## Cd$_2$SeTe (R3m), +3% biaxial strain parallel to (0001)
HSEsol results
computed minimum direct band gap: 1.015 eV

## In$_3$GaSe$_3$S (P3m1), under biaxial strain of +2.25% in the (0001) plane, other dimensions fixed
HSE06@PBE results
computed minimum direct band gap: 0.725 eV

## tantalum nitride (Ta$_3$N$_5$) (Imm2), under biaxial strain of +3% in the (001) plane, other dimensions fixed
HSE06@PBE results
computed minimum direct band gap: 2.634 eV

## Mg3ZnSi2O8 (Pmc21)
r2SCAN meta-GGA results
computed minimum direct band gap: 4.962 eV

## TiSi$_3$O$_8$ (C2)
HSE03 results
computed minimum direct band gap: 5.956 eV

## BiSbSe2Te, sheet, +2.25% biaxial strain in its plane
HSE06@PBE results
computed minimum direct band gap: 1.705 eV

## PbSrZr2O6 (Pmm2)
GGA-PBE results
computed minimum direct band gap: 3.381 eV

## scandium indium gallium nitride (Sc$_3$InGaN$_5$) (R3m)
revTPSS results
computed minimum direct band gap: 1.784 eV

## SnSi3Ge4 (P-4m2), -1.6% uniaxial strain along [001]
HSE06@PBE results
remark: doubtful: the step to a band edge, which was taken from another method's bands, may not hold here
computed minimum direct band gap: 0.796 eV

## aluminum tantalum oxide (AlTaO$_4$) (C2/m), under biaxial strain of -3.6% in the (001) plane, other dimensions fixed
PBE0@PBE results
computed minimum direct band gap: 7.125 eV

## InAl2P3 (Pmm2), -2.4% biaxial strain in the (010) plane
HSE06@PBE results
computed minimum direct band gap: 1.921 eV

## lead calcium titanium oxide (PbCaTi$_2$O$_6$) (I-42m)
PBE0 results
computed minimum direct band gap: 3.968 eV